First-principles data

* tetragonal intermetallic MnPd₈ (No. 139), spins ferromagnetic: r2SCAN-L DOS within ~0.4 eV of E_F 1.176 states/eV per atom, spin polarization near the Fermi level 4.46 %, maximum local spin moment 4.002 μ_B
* Ta3GaC2 (P63/mmc): r2SCAN meta-GGA DOS within ~0.4 eV of E_F 0.201 states/eV per atom
* trigonal lead manganese bismuth oxide (Pb₃MnBi₂O₉) (No. 164), on the lattice of Ba3MnBi2O9: HSEsol DOS within ~0.4 eV of E_F 0.072 states/eV per atom, spin polarization near the Fermi level 9.91 %, maximum local spin moment 3.076 μ_B
* monoclinic intermetallic Cr₃W₆Mo₂ (No. 12): rVV10 DOS within ~0.4 eV of E_F 0.728 states/eV per atom
* orthorhombic intermetallic Ag₂AuCu₅ (No. 65): GAM DOS within ~0.4 eV of E_F 0.266 states/eV per atom
* tetragonal intermetallic CaTaNbIr₃ (No. 139): vdW-DF-cx DOS within ~0.4 eV of E_F 0.795 states/eV per atom
* rhombohedral intermetallic Y₃Co₇Pt₂ (No. 166): BEEF-vdW DOS within ~0.4 eV of E_F 1.166 states/eV per atom, spin polarization near the Fermi level -59.38 %, maximum local spin moment 1.328 μ_B
* nine-layer rhombohedral barium ruthenium trioxide, +1.5% uniaxial strain along [1-100]: r2SCAN meta-GGA DOS within ~0.4 eV of E_F 0.594 states/eV per atom, strain energy E_s 1.256 meV atom⁻¹, axial stress under uniaxial loading (tensile positive) 2.117 GPa
* orthorhombic Al₁₀N₈AsP (No. 21): EV93 DOS within ~0.4 eV of E_F 0.084 states/eV per atom
* triclinic C₂₀H₂₀F₆O₄PS₁₂ (No. 2), at 1.5 GPa: PBEsol+D3 DOS within ~0.4 eV of E_F 0.064 states/eV per atom
* hexagonal molybdenum indium oxide (Mo₃InO₉) (No. 183): optB88-vdW DOS within ~0.4 eV of E_F 0.310 states/eV per atom, spin polarization near the Fermi level 16.04 %, maximum local spin moment 0.200 μ_B
* tetragonal copper iron tin sulfide (Cu₆Fe₂SnS₈) (No. 115): TM (remark: not the ground state) DOS within ~0.4 eV of E_F 0.426 states/eV per atom, spin polarization near the Fermi level 40.58 %, maximum local spin moment 2.867 μ_B
* orthorhombic tantalum niobium nickel silicide (TaNbNi₂Si₂) (No. 31), at 4 GPa: HISS DOS within ~0.4 eV of E_F 0.354 states/eV per atom
* orthorhombic intermetallic Nb₆MoNi₅ (No. 71): mTASK DOS within ~0.4 eV of E_F 1.035 states/eV per atom
* monoclinic intermetallic ZnCuAg₃ (No. 8), on the lattice of ZnAuAg3: r2SCAN meta-GGA DOS within ~0.4 eV of E_F 0.274 states/eV per atom
* trigonal tantalum titanium oxide (TaTi₂O₆) (No. 162), P-31m order with 67% unlike pairs: r2SCAN meta-GGA DOS within ~0.4 eV of E_F 0.429 states/eV per atom, spin polarization near the Fermi level 67.27 %, maximum local spin moment 0.411 μ_B
* trigonal tantalum niobium tungsten carbide (TaNb₆WC₄) (No. 156), +1% biaxial strain in the (0001) plane: DFT (PBEsol) DOS within ~0.4 eV of E_F 0.459 states/eV per atom, strain energy E_s 4.523 meV atom⁻¹, average in-plane stress (tensile positive) 5.016 GPa
* trigonal strontium scandium zirconium oxide (Sr₃Sc₂ZrO₉) (No. 164), on the lattice of Ba3Sc2ZrO9: TM DOS within ~0.4 eV of E_F 0.739 states/eV per atom
* rhombohedral intermetallic TiW₂Mo₄Al (No. 166), R-3m order with 50% unlike pairs: r2SCAN+rVV10 DOS within ~0.4 eV of E_F 0.863 states/eV per atom
* tetragonal intermetallic Fe₄Pt₆CoNi (No. 123), at 6 GPa: DFT (PBEsol) DOS within ~0.4 eV of E_F 1.026 states/eV per atom, spin polarization near the Fermi level -27.68 %, maximum local spin moment 2.844 μ_B
* orthorhombic intermetallic HfCuGa (No. 62), on the lattice of HfCuSi: MS-B86bl DOS within ~0.4 eV of E_F 0.544 states/eV per atom
* monoclinic AlGaIn₄N₃As₃ (No. 8): DFT (PBEsol) DOS within ~0.4 eV of E_F 0.192 states/eV per atom
* monoclinic intermetallic RhCu₁₁ (No. 12): r2SCAN meta-GGA DOS within ~0.4 eV of E_F 0.372 states/eV per atom, Voigt–Reuss–Hill shear modulus 56.74 GPa, polycrystalline Young's modulus (Hill) 153.3 GPa, Voigt-Reuss-Hill Poisson ratio ν_VRH 0.351, polycrystalline P-wave velocity 5.098 km/s, polycrystalline shear wave velocity 2.444 km/s
* orthorhombic potassium hafnium oxide (KHf₃O₂) (No. 71): r2SCAN meta-GGA DOS within ~0.4 eV of E_F 0.488 states/eV per atom